Calculated properties

When CaTaWO6 (#102) is calculated with r2SCAN+U, the quadrupole coupling size (Ta) is 2063 MHz, the highest NQR line (Ta) is 419 MHz, the field gradient Vzz (W) is -6.74 ×10²¹ V/m² and the field gradient's asymmetry (W) is 0.15. When LiYMo2O8 (I-4) is calculated with r2SCAN shifted to the HSE06 gap, the refractive index at 589 nm (across c) is 2.21 and the refractive index at 589 nm (along c) is 2.13.